Simulation summary

* orthorhombic Cu2OSe (space group Cmcm): r2SCAN volume per atom 13.9 Å³/atom
* orthorhombic AsMgNi (space group Pnma): r2SCAN volume per atom 14.9 Å³/atom